Simulation summary

WB (space group Pnma), (001) surface, sites: 1 | RPA, on RPBE's structures | adsorption energy of H2O in the random phase approximation -0.92 eV | adsorption energy of NH3 in the random phase approximation -1.38 eV | ΔΔE_ads(H2O − NH3) at the RPA level 0.46 eV